First-principles data

OsRuP4 (osmium ruthenium phosphide) (P2/m), (1 1 0)-oriented surface, d_slab = 12.6 Å | BLYP (remark: doubtful: it includes the strain energy of another functional's geometry) | surface energy 1.02 J/m2
Sb3Te2 (11-20) (R-3m), d_slab = 10.5 Å | PET-OMat-S (machine-learned potential) | surface energy 0.37 J/m2
trilead tetraoxide (Pb3O4) (Pbam), (1 0 0)-oriented surface, d_slab = 17.0 Å | vdW-DF3-opt1 (remark: doubtful: it includes the strain energy of another functional's geometry) | surface energy 0.42 J/m2
intermetallic Y2PdGa2 (0 1 0) (C2/m), d_slab = 8.6 Å | hybrid DFT (HSE06) (remark: doubtful: it includes the strain energy of another functional's geometry) | surface energy 1.41 J/m2
YSc4 (I4/mmm), (110) surface, 9.3 Å film | PET-OMAD-S (machine-learned potential) | surface energy 1.03 J/m2
intermetallic AgCu (1 1 0) (P4/mmm), d_slab = 4.1 Å | vdW-DF-C09 (remark: doubtful: it includes the strain energy of another functional's geometry) | surface energy 1.74 J/m2
palladium (Pd) (R-3m), (0001)-oriented surface, d_slab = 4.5 Å | WC (remark: doubtful: it includes the strain energy of another functional's geometry) | surface energy 1.61 J/m2 [observed: Pd (fcc, Fm-3m): mean surface energy 2.1 J/m²]
Sr2CdSb2 (strontium cadmium antimonide) (Cmc21), (1 0 0)-oriented surface, d_slab = 7.1 Å | PET-MAD-S 1.6 (machine-learned potential) | surface energy 0.80 J/m2
Cu2SiO3 (1 1 0) (Cmc21), d_slab = 4.7 Å | SevenNet-0 (machine-learned potential) | surface energy 0.51 J/m2
RuB (P63/mmc), (10-10) surface, 12.3 Å film | DFT-PBEsol | surface energy 2.41 J/m2
intermetallic SrMgPd4Sn2 (11-20) (R-3m), d_slab = 9.0 Å | hybrid DFT (HSE06) (remark: doubtful: it includes the strain energy of another functional's geometry) | surface energy 0.91 J/m2
intermetallic MnPt2Sn4 (10-11) (R-3m), d_slab = 11.1 Å | PET-OMat-S (machine-learned potential) | surface energy 0.69 J/m2
Cs2TlAs (P21/m), (010) surface, 7.5 Å film | WC (remark: doubtful: it includes the strain energy of another functional's geometry) | surface energy 0.24 J/m2
delta′-dititanium nitride (1 0 1), d_slab = 3.7 Å | DFT (r2SCAN) | surface energy 2.58 J/m2
intermetallic AgSnBi (11-20) (R-3m), d_slab = 9.0 Å | r2SCAN+SOC (remark: doubtful: it includes the strain energy of another functional's geometry) | surface energy 0.48 J/m2
CaMgGe (calcium magnesium germanide) (Pnma), (1 0 0)-oriented surface, d_slab = 11.1 Å | optB86b-vdW (remark: doubtful: it includes the strain energy of another functional's geometry) | surface energy 0.98 J/m2
SrAg2Te2 (strontium silver telluride) (P-3m1), (10-11)-oriented surface, d_slab = 7.1 Å | PET-OMat-S (machine-learned potential) | surface energy 0.14 J/m2
Y2NiZn (P4/mmm), (110) surface, 9.7 Å film | DFT-PBEsol | surface energy 1.18 J/m2
CsAuSe3 (cesium gold selenide) (C2/c), (0 0 1)-oriented surface, d_slab = 7.1 Å | DFT-PBEsol | surface energy 0.13 J/m2
CsTlO2 (cesium thallium oxide) (R-3m), (11-20)-oriented surface, d_slab = 7.1 Å | revTPSS (remark: doubtful: it includes the strain energy of another functional's geometry) | surface energy 0.24 J/m2
SmRuGe (samarium ruthenium germanide) (P4/nmm), (1 0 0)-oriented surface, d_slab = 4.3 Å | PET-OMat-S (machine-learned potential) | surface energy 1.28 J/m2
intermetallic Ti3Pd4In2 (10-10) (P-3m1), d_slab = 15.4 Å | DFT-PBEsol | surface energy 1.68 J/m2
TiWSi4 (C2/m), (100) surface, 13.6 Å film | PET-OMat-S (machine-learned potential) | surface energy 1.00 J/m2
Ca2LaAg2Ge2 (calcium lanthanum silver germanide) (R-3m), (11-20)-oriented surface, d_slab = 6.8 Å | DFT (r2SCAN) | surface energy 0.93 J/m2
Cs2PdAuO4 (cesium palladium gold oxide) (Amm2), (0 1 0)-oriented surface, d_slab = 13.0 Å | DFT (r2SCAN) | surface energy 0.19 J/m2
BaTiH4 (R-3m), (11-20) surface, 3.4 Å film | DFT (r2SCAN) | surface energy 0.24 J/m2
V7Si (I4/mmm), (100) surface, 8.4 Å film | hybrid DFT (HSE06) (remark: doubtful: it includes the strain energy of another functional's geometry) | surface energy 2.68 J/m2
intermetallic Ca3Zn (1 0 0) (Pnma), d_slab = 7.9 Å | hybrid DFT (HSE06) (remark: doubtful: it includes the strain energy of another functional's geometry) | surface energy 0.51 J/m2
OsK2O2Cl4 (1 0 1) (I4/mmm), d_slab = 16.3 Å | hybrid DFT (HSE06) | surface energy 0.05 J/m2
intermetallic RuPt2 (0 0 1) (I4/mmm), d_slab = 11.7 Å | r2SCAN+SOC | surface energy 1.79 J/m2
RuIrO4 (ruthenium iridium oxide) (I41md), (1 1 0)-oriented surface, d_slab = 11.2 Å | MS-B86bl (remark: doubtful: it includes the strain energy of another functional's geometry) | surface energy 1.73 J/m2
Sn2Ge3S2Se3 (0 1 0) (Cm), d_slab = 4.0 Å | MACE-MPA-0 (machine-learned potential) | surface energy 0.09 J/m2